Calculated properties

amorphous GeSe, reaction Ge-Se + H2 → Ge-H + H-Se of one molecule with one Ge-Se bond, at one 2.4 Å bond picked as typical, with the attacked Ge bonded to 2 Se and 2 Ge, and the leaving Se to 2 Ge at an angle of 96° to the bond, at the transition state
functional: r²SCAN+rVV10
remark: a learned potential made the glass
Bader charge of the attacked Ge: 0.55 e
Bader charge of the leaving Se: -0.48 e
Bader charge of the molecule's attacking H: -0.28 e
Bader charge of the transferred H: 0.15 e